Computed values

Q: What does optB88-vdW//rev-vdW-DF2 give for decomposition of adsorbed Al(CH3)ClF to adsorbed AlClF and adsorbed CH3 on Al/Rh-terminated RhAl(110) (remark: the same calculation in rev-vdW-DF2 missed its lab check)?
A: The activation barrier from the adsorbed reactant is 0.34 eV and the energy of the transition state relative to the gas-phase reactant is -1.58 eV.

Task: estimate the ωB97M-V//ωB97X-D3(BJ) result for dissociative electron capture by gaseous SiFCl2Br to give SiFClBr⁻ and atomic chlorine (remark: not checked against measurements).
Answer: thermochemical threshold energy at 0 K 1.80 eV

Q: What does r2SCAN on r2SCAN+rVV10 geometries give for a surface Ru atom (bonded to 9 Ru, and to 2 C of the adsorbate; 0.1 Å above the adsorbate-free surface's top heavy atom; one of 2 alike) beside reacted Pt(MeCp)Me3 (split into C2H6Pt (on Ru), C6H7 (on Ru) and CH3 (on Ru)) on clean Ru(0001) surface (adsorbate coverage of 0.99 per nm²) (remark: other products may be lower)?
A: The Bader charge of Ru (ground state) is 0.07 e, the Bader charge of Ru (with the core hole, counting its charge) is -0.22 e and the range of the initial-state Ru 3d5/2 shifts over the like atoms (highest less lowest) is 0.06 eV.

Q: What does r²SCAN give for Ga hopping between interstitial positions in anatase titanium dioxide (I41/amd) (path: the lowest for long-range travel, charge +3) (remark: not checked against measurements)?
A: The migration barrier is 0.87 eV, the migration volume (positive if pressure raises the barrier) is 0.0 Å³, the slope of the migration barrier with tensile biaxial strain in the (001) plane is 33 meV/%, the slope of the migration barrier with tensile strain under uniaxial stress along [100] (minimum over orientations) is -51 meV/% and the slope of the migration barrier with tensile strain under uniaxial stress along [100] (maximum over orientations) is 77 meV/%.

Q: What does optB88-vdW//rev-vdW-DF2 give for CH2C on Al-terminated gamma-TiAl(110) (remark: the same calculation in rev-vdW-DF2 missed its lab check)?
A: The formation energy (against CH4(g) and H2(g)) is 1.98 eV.

Q: What does scalar-relativistic LDA give for a free pair of neutral copper and bromine atoms (lowest electronic state found, head-on collision, vs. center-of-mass energy) (remark: not checked against measurements)?
A: The distance of closest approach (at 1 eV) is 1.601 Å, the distance of closest approach (at 3 eV) is 1.542 Å, the distance of closest approach (at 10 eV) is 1.412 Å, the distance of closest approach (at 30 eV) is 1.230 Å, the distance of closest approach (at 100 eV) is 0.996 Å and the distance of closest approach (at 300 eV) is 0.795 Å.

Q: What does r2SCAN+rVV10 give for wurtzite-structure GaN containing 16.7 at.% calcium and 16.7 at.% tin relative to total cations (0 GPa, Ga32Ca8Sn8N48 quasirandom supercell, single configuration)?
A: The mean Born effective charge of Ga (perpendicular to c) is 2.70 e, the mean Born effective charge of Ga (along c) is 2.78 e, the mean Born effective charge of Ca (perpendicular to c) is 2.14 e, the mean Born effective charge of Ca (along c) is 2.24 e, the mean Born effective charge of Sn (perpendicular to c) is 3.26 e and the mean Born effective charge of Sn (along c) is 3.45 e.

Task: estimate the r2SCAN ΔSCF on HSE06 geometries result for an O atom (bonded to 2 Si at 1.62 to 1.63 Å with an angle of 149°; 3.3 Å from the defect's centre; 0.6 Å into the amorphous SiO2 from the interface) at a Si dangling bond (backed by three Si, a centre of the Pb family) (charge 0; spin moment 1 μB; 1.1 Å into the Si from the interface) in a stack of SiO2 on Si(001) (model 2) (remark: atoms' shifts narrowly missed their lab check; one small model of the interface; the mean of any spin-split line).
Answer: core-level O 1s binding-energy shift (relative to the same atom without the defect) -0.01 eV

Task: estimate the HSE06 result for the point defect Ru_Ta in B-tantalum pentoxide (C2/c) (each chemical potential set to the energy per atom of the pure element) (remark: a hybrid suits this metal reservoir poorly; not checked against measurements).
Answer: formation energy with Fermi level in mid gap 7.76 eV, most stable charge with Fermi level in mid gap -1 e, formation energy with Fermi level at valence band top (charge +3) 5.40 eV, formation energy with Fermi level at valence band top (charge +2) 5.86 eV, formation energy with Fermi level at valence band top (charge +1) 6.68 eV and formation energy with Fermi level at valence band top (charge 0) 7.79 eV

Q: What does rev-vdW-DF2//r2SCAN+rVV10 give for the etch step Cl2(g) → 2 Cl (each on 1 Ru) (Cl2 breaking its Cl-Cl bond) on bare RuO2(110) (1.18 nm² cell) (remark: not checked against measurements; its electronic state is in doubt; r2SCAN+rVV10's magnetism here may be an artefact)?
A: The reaction energy (from the separated reactants to the product) is -2.90 eV.

Task: estimate the r2SCAN+rVV10 result for an N dangling bond (backed by two Si and one Ga) near the interface of Si3N4 on the polar faces of GaN (1.3 Å into the amorphous Si3N4 from interface 1, the Ga face, (0001), of GaN against Si3N4, total charge 0, reaction: N-H + H′2 → N-H′ + HH′) (remark: one path at one site in one model; an end point may not be fully relaxed; the path dips below its end; not checked against measurements).
Answer: reaction energy (final less initial state) 0.00 eV

Q: What does r2SCAN + T-matrix and Boltzmann transport give for Y on Ge's site in rutile GeO2 (P42/mnm) (charge -1, no free-carrier scattering, 1e20 defects/cm³) (remark: this method missed its lab check on dopants that give free carriers; the defect's scattering is probably a little low; rough, as an atom is too loosely held to be harmonic)?
A: The mean phonon-defect scattering rate from the force-constant change alone (1.5 THz) is 3.0 ns⁻¹, the mean phonon-defect scattering rate from the force-constant change alone (2 THz) is 3.3 ns⁻¹, the mean phonon-defect scattering rate from the force-constant change alone (3 THz) is 11 ns⁻¹, the mean phonon-defect scattering rate from the force-constant change alone (4 THz) is 79 ns⁻¹, the mean phonon-defect scattering rate from the force-constant change alone (6 THz) is 100 ns⁻¹ and the mean phonon-defect scattering rate from the force-constant change alone (8 THz) is 140 ns⁻¹.

Task: estimate the harmonic transition-state theory on optB88-vdW//rev-vdW-DF2 result for the elementary step C2H2* + * → CHC* + H* on Pt(111) (remark: the same calculation in rev-vdW-DF2 missed its lab check on barriers).
Answer: log10 of the forward rate constant in s⁻¹ (200 °C) 0.0, log10 of the forward rate constant in s⁻¹ (300 °C) 2.3, log10 of the forward rate constant in s⁻¹ (400 °C) 4.0, log10 of the backward rate constant in s⁻¹ (300 °C, per site at unit coverages) 7.1 and log10 of the reaction probability per collision from the gas (300 °C) 0.0

Task: estimate the PBE0-D3(BJ) result for gaseous Al(OH)2.
Answer: Al-O distance (centre to ligand) 1.698 Å, intrinsic atomic orbital charge on the central Al 1.00 e and Bader charge on the central Al 1.70 e

Task: estimate the PBEsol on rescaled r2SCAN geometries result for a freestanding 0.89 nm thick membrane with (110) surface orientation, made of molybdenum (Mo) (Im-3m) (4 monolayers, 300 K, transport along [1-1-1]) (remark: not checked against measurements).
Answer: ballistic conductance per width (Fermi level shifted by -0.2 eV) 18.2 G₀/nm, ballistic conductance per width (Fermi level shifted by -0.1 eV) 18.8 G₀/nm, ballistic conductance per width (Fermi level shifted by +0.1 eV) 20.6 G₀/nm and ballistic conductance per width (Fermi level shifted by +0.2 eV) 21.6 G₀/nm

Q: What does r2SCAN+rVV10 give for the etch step *Ni + *F → NiF(g) (the Ni is an adatom, and takes F from the terrace) on NiAl(110), terrace coverage 1.1 F/nm² (lateral cell area of 0.92 nm²) (remark: not checked against measurements; another form of the site takes a further ligand with no barrier; the open-shell product is less sure)?
A: The reaction energy (to the separated products) is 3.84 eV.

Task: estimate the LDA on r2SCAN+rVV10 geometries result for Y_Hf–V_O complex at the 180° (100) domain wall in orthorhombic Pca2_1 HfO2 (with the tetragonal pattern reversed and the polar layers in register, charge +1, defect at (0, 0, 0) and (0.25, -0.25, -0.25) of the non-polar parent's cell, 3-fold O site, one defect per 51 Å² of wall, wall moving with oxygen crossing the cation plane) (remark: not checked against measurements).
Answer: barrier for the same area of wall without the defect 0.124 eV

Q: What does r2SCAN+rVV10 give for the reaction B-O + HF → B-F + H-O of one molecule with one B-O bond in borosilicate glass with an atomic ratio B:Si = 4:15 (modeled as Si30B8O72) (product structure for a typical bond of length 1.36 Å, where the B under attack has 3 O neighbors and the departing O has 1 B and 1 Si, at 125° to the bond) (remark: the glass is a bond-switching model; the attacked bond doesn't fully break)?
A: The distance from the attacked B to the leaving O is 1.64 Å, the distance from the attacked B to the molecule's F is 1.38 Å, the distance from the molecule's F to the transferred H is 2.73 Å and the distance from the leaving O to the transferred H is 0.98 Å.

Q: What does r2SCAN-D4/SMD//B3LYP-D4 give for the aqueous cleavage of the Zn-O bond of Zn(OH)(H2O)2-OSn(OH)3 (a cluster model of an oxide of In, Ga, Zn or Sn, such as IGZO or ITO) by H3PO4 (3 further explicit waters, etchant at 1 mol/L, a path on which the metal first binds the new group) (remark: this method missed its lab check; the metal has fewer neighbors than in many solids, so may react far more easily than its film; the metal may hold too few waters; ωB97M-V's barriers on metals are below measured ones; forms with a further bridge, which can be much lower, were left out)?
A: The Gibbs energy barrier at 25 °C (largest rise from the reactants or any minimum reached first) is 12.8 kJ/mol and the log10 of the Eyring rate per bond in s⁻¹ (25 °C, 1 mol/L of etchant) is 10.5.

Task: estimate the r2SCAN+rVV10 result for 1T-ZrS2 (monolayer, free-standing), defect: Cl adatom.
Answer: most stable charge with Fermi level in mid gap -1 e

Q: What does r2SCAN+rVV10 give for the ligand transfer F* + Al(CH3)3 → CH3* + AlF(CH3)2, which hands CH3 to a top Ga atom (originally bonded to 3 F and 2 O) on fluorinated β-Ga2O3(010), with 11.6 F per nm² (1.37 nm² cell) (remark: a ligand has nearly transferred in the adsorbed state; the surface is metastable, as it has a lower form)?
A: The zero-point correction to the adsorption energy before reaction is 0.02 eV.

Task: estimate the binary-encounter-Bethe (BEB) theory on Hartree-Fock orbitals with an ωB97M-V threshold result for gaseous MoHF2 (name: difluorohydridomolybdenum) (remark: not checked against measurements; Hartree-Fock's electronic state may differ from DFT's).
Answer: total electron-impact ionization cross section at 10 eV 0.0421 Å², total electron-impact ionization cross section at 12 eV 0.191 Å², total electron-impact ionization cross section at 15 eV 0.650 Å², total electron-impact ionization cross section at 20 eV 1.73 Å², total electron-impact ionization cross section at 30 eV 3.77 Å² and total electron-impact ionization cross section at 50 eV 5.60 Å²

Q: What does DLPNO-CCSD(T)/CBS//B3LYP-D4 plus ωB97M-V/SMD solvation give for the reaction H2O + Si(GeH3)4 → Si(OH)(GeH3)3 + GeH4 in aqueous solution (in pure water, 1 M undissociated molecules, continuum solvation only) (remark: checked against only a few measurements)?
A: The Gibbs energy of reaction at 25 °C is -34.1 kJ/mol.

Q: What does r2SCAN + Boltzmann transport give for hexagonal pentatitanium trisilicide (remark: this method missed its lab check)?
A: The phonon-limited resistivity at 673 K (along a) is 165 μΩ cm, the phonon-limited resistivity at 673 K (along c) is 78.3 μΩ cm and the phonon-limited resistivity at 673 K (averaged over directions) is 120 μΩ cm.